{"formula": "monoclinic HfO2", "case": "Mg–S complex (Mg_Hf–S_O), charge -1, spin 1/2, on the O site with 3 Hf at a mean 2.08 Å, about C1 symmetry, nucleus: O with 4 Hf at 2.14 to 2.23 Å, 2.9 Å from the atom with the most spin", "xc": "r²SCAN on HSE06 geometries", "remark": "this charge is never the stable one", "¹⁷O quadrupole coupling constant [MHz]": -0.60, "Voronoi atomic spin population ρ [electrons]": 0.035}
{"formula": "zircon-type ZrSiO4", "case": "N–Y complex (N_O–Y_Zr), charge 0, spin 1, about Cs symmetry, nucleus: O with 1 Si at 1.60 Å and 2 Zr at 2.14 to 2.28 Å, 2.7 Å from the atom with the most spin, mean of 2 alike", "xc": "DD-PBE0 on HSE06 geometries", "remark": "the sign means little, as η is near 1", "¹⁷O quadrupole coupling constant [MHz]": -2.46}
{"formula": "rutile TiO2", "sg": "P42/mnm", "case": "Ga on Ti's site next to Ga on Ti's site, charge -1, spin 1/2, about C2 symmetry, nucleus: O with 3 Ti at 1.94 to 2.00 Å, 2.74 Å from the atom with the most spin, mean of 4 alike", "xc": "r²SCAN on HSE06 geometries", "remark": "this charge is never the stable one", "¹⁷O quadrupole coupling constant [MHz]": 1.47, "Voronoi atomic spin population ρ [electrons]": 0.027}
{"formula": "alpha-quartz GeO2", "sg": "P3121", "case": "F on O's site next to a vacancy of Ge, charge 0, spin 1/2, about C1 symmetry, nucleus: O with 1 O at 1.45 Å and 1 Ge at 1.81 Å, part of the defect, 2.86 Å from the atom with the most spin", "xc": "r²SCAN on HSE06 geometries", "¹⁷O quadrupole coupling constant [MHz]": -18.0, "Voronoi atomic spin population ρ [electrons]": 0.030}
{"formula": "beta-Ga2O3", "case": "Sr substituting for Ga (Sr_Ga), charge +2, spin 3/2, on the Ga site with 6 O at a mean 2.00 Å, about Cs symmetry, nucleus: O with 3 Ga at 1.92 to 2.07 Å, 5.18 Å from the atom with the most spin", "xc": "r²SCAN on HSE06 geometries", "remark": "a lower, rearranged state exists; a state with opposed spins is lower; the ground state is unsure", "¹⁷O quadrupole coupling constant [MHz]": -2.70, "Voronoi atomic spin population ρ [electrons]": 0.415}
{"formula": "tetragonal SrTiO3", "sg": "I4/mcm", "case": "Ag substituting for Ti (Ag_Ti), charge -1, spin 1, about C1 symmetry, nucleus: O with 1 Ti at 1.88 Å, 1 Ag at 2.08 Å and 4 Sr at 2.59 to 2.92 Å, 2.08 Å from the atom with the most spin, mean of 3 alike", "xc": "r²SCAN on HSE06 geometries", "remark": "some of the distortion may be the host's own", "¹⁷O quadrupole coupling constant [MHz]": -4.55, "Voronoi atomic spin population ρ [electrons]": 0.171}
{"formula": "α-Al2O3", "case": "C–Zn complex (C_Al–Zn_Al), charge +2, spin 1, about C1 symmetry, nucleus: O with 2 Al at 1.86 to 1.90 Å and 1 Zn at 1.96 Å, with the most spin", "xc": "r²SCAN on HSE06 geometries", "¹⁷O quadrupole coupling constant [MHz]": -10.6, "Voronoi atomic spin population ρ [electrons]": 0.669}
{"formula": "InGaZnO4", "sg": "P2/m", "case": "Li on Zn's site next to Mg on Zn's site, Ga and Zn ordered in rows, charge 0, spin 1/2, about C1 symmetry, nucleus: O with 2 Ga at 1.86 to 2.11 Å and 2 Zn at 2.03 to 2.04 Å, 2.65 Å from the atom with the most spin", "xc": "r²SCAN on HSE06 geometries", "¹⁷O quadrupole coupling constant [MHz]": -2.59, "Voronoi atomic spin population ρ [electrons]": 0.063}
{"formula": "monoclinic ZrO2", "sg": "P21/c", "case": "Si on Zr's site next to Sr on Zr's site, charge -1, spin 1/2, about C1 symmetry, nucleus: O with 1 O at 2.11 Å and 3 Zr at 2.17 to 2.27 Å, with the most spin", "xc": "r²SCAN on HSE06 geometries", "remark": "this charge is never the stable one", "¹⁷O quadrupole coupling constant [MHz]": -10.1, "Voronoi atomic spin population ρ [electrons]": 0.636}
{"formula": "periclase (MgO)", "case": "vanadium substituting for Mg, charge +1, spin 1, about D4h symmetry, nucleus: O with 1 V at 2.02 Å and 5 Mg at 2.13 to 2.21 Å, 2.02 Å from the atom with the most spin, mean of 4 alike", "xc": "HSE06 hybrid DFT", "remark": "the sign means little, as η is near 1", "¹⁷O quadrupole coupling constant [MHz]": -1.29, "quadrupole asymmetry parameter": 0.92}
{"formula": "B4 ZnO", "case": "Ag–N complex (Ag_Zn–N_O), charge +2, spin 1, about Cs symmetry, nucleus: O with 1 N at 1.26 Å and 2 Zn at 2.11 Å, 1.26 Å from the atom with the most spin", "xc": "r²SCAN on HSE06 geometries", "¹⁷O quadrupole coupling constant [MHz]": -7.92, "Voronoi atomic spin population ρ [electrons]": 0.450}
{"formula": "cubic Y2O3", "case": "Al–vacancy complex (Al_Y–Vac_O), charge -1, spin 1/2, on the Y site with 6 O at a mean 2.28 Å, about C1 symmetry, nucleus: O with 1 Al at 1.80 Å and 3 Y at 2.30 to 2.39 Å, 4.39 Å from the atom with the most spin", "xc": "HSE06 hybrid DFT", "remark": "the sign means little, as η is near 1", "¹⁷O quadrupole coupling constant [MHz]": -0.87, "quadrupole asymmetry parameter": 1}